Calculated properties

crystal & system & method & remark & result \\
\hline
Si(111) surface with each topmost Si atom bonded to one F atom & etch step (*Si)SiF3 + HCl(g) → *SiH + SiClF3(g) (HCl breaking the last Si-Si back bond; once the site has reacted with 2 F2), 1.15 nm² cell & rev-vdW-DF2//r²SCAN+rVV10 & not checked against measurements; an adsorbed atom starts beneath the surface & adsorption energy E$_{ads}$ before reaction (negative = exothermic) -0.09 eV; E(separated products) − E(separated reactants) at the best site found -1.29 eV \\
α-cristobalite SiO2(101) with 4.9 single silanols per nm² & reaction O-Zr(NMe2)3* + NH3 → O-Zr(NH2)(NMe2)2* + HNMe2 (co-reactant's ligand exchange; following O-H* + Zr(NMe2)4 → O-Zr(NMe2)3* + HNMe2; the grafted Zr is bonded to one O and one OH of the surface), 1.63 nm² cell & rev-vdW-DF2//r²SCAN+rVV10 & not checked against measurements & E$_{ads}$ before reaction (negative = bound) -0.63 eV; E(separated products, best site found) − E(separated reactants) -0.02 eV \\